Calculated properties

## TiNbW2C3 [Cm], 1 + 1 superlattice
r²SCAN results
density of states within about 0.4 eV of the Fermi level: 0.315 states/eV per atom

## FeCo2Pt2Pd3 [I4mm], (1,1) superlattice
LDA results
density of states within about 0.4 eV of the Fermi level: 1.011 states/eV per atom
spin polarisation near the Fermi level: -37.63 %
largest spin moment on one atom: 2.929 μB

## CrMoP2 [P-6m2], (2,2) superlattice
HSEsol results
density of states within about 0.4 eV of the Fermi level: 0.327 states/eV per atom
shear modulus (Hill average): 177.4 GPa
Young's modulus (Hill average): 428.5 GPa
Poisson's ratio (Hill average): 0.208
longitudinal speed of sound in a polycrystal: 8.387 km/s
transverse speed of sound in a polycrystal: 5.093 km/s

## PdPtSi [P4/nmm], (1,1) superlattice
WC results
density of states within about 0.4 eV of the Fermi level: 0.312 states/eV per atom

## Ti3Ag [Pm-3n]
HSE06 results
density of states within about 0.4 eV of the Fermi level: 0.726 states/eV per atom

## Rh2PtAl4 [R-3m]
r²SCAN-L results
density of states within about 0.4 eV of the Fermi level: 0.278 states/eV per atom

## CuRuAl2 [P4/mmm], (2,2) superlattice
LDA results
density of states within about 0.4 eV of the Fermi level: 0.394 states/eV per atom

## V6PdPt [Pm-3], (1,1) superlattice
GAM results
density of states within about 0.4 eV of the Fermi level: 1.373 states/eV per atom

## Cr3Mo3Si2 [R-3], (2,2) superlattice
r²SCAN results
density of states within about 0.4 eV of the Fermi level: 0.592 states/eV per atom

## ordered Zr0.5Ti0.5Ni2 [Cmmm]
TM results
density of states within about 0.4 eV of the Fermi level: 0.935 states/eV per atom

## MoCoRhGa [P4/nmm], 1 + 1 superlattice
r²SCAN results
density of states within about 0.4 eV of the Fermi level: 0.525 states/eV per atom
spin polarisation near the Fermi level: 25.36 %
largest spin moment on one atom: 1.069 μB

## CaFeRuNi3 [P6/mmm], (2,2) superlattice
PBEsol results
density of states within about 0.4 eV of the Fermi level: 1.126 states/eV per atom
spin polarisation near the Fermi level: -34.95 %
largest spin moment on one atom: 2.670 μB

## Au6CuPdIn2 [P3m1], (1,1) superlattice
r²SCAN+rVV10 results
density of states within about 0.4 eV of the Fermi level: 0.341 states/eV per atom

## HfCoB3 [Cmcm]
r²SCAN+rVV10 results
density of states within about 0.4 eV of the Fermi level: 0.203 states/eV per atom

## Cr2As [Fm-3m]
MGGAC results
remark: not the ground state
density of states within about 0.4 eV of the Fermi level: 0.567 states/eV per atom
spin polarisation near the Fermi level: -46.89 %
largest spin moment on one atom: 3.223 μB
lab value: Cr2As (Cu2Sb type, P4/nmm): ordered moment 0.4 μB (for Cr, site M(I))

## Ti2Pt [I4/mmm]
WC results
density of states within about 0.4 eV of the Fermi level: 0.742 states/eV per atom